* wurtzite gallium(III) nitride, vacancy-iron pair (Vac(Ga)–Fe(Ga)), charge -2, spin 3, about C1 symmetry, nucleus: Ga with 4 N at 1.92 to 1.96 Å, 4.5 Å from the atom with the most spin: PBEsol on HSE06 geometries (remark: not a gapped ground state in this method; the isotropic part lacks core polarization) ⁶⁹Ga isotropic hyperfine coupling -12.7 MHz, axial hyperfine coupling constant b of ⁶⁹Ga (with A∥ = a + 2b) -0.24 MHz